Computed values

Formula  Symmetry  Method  Result
tetragonal ScPd4AlGa2  P4/mmm  LDA  density of states within about 0.2 eV of the Fermi level 0.438 states/eV per atom
trigonal Hf2TiGeC4  P3m1  WC  calculated band gap 0.77 eV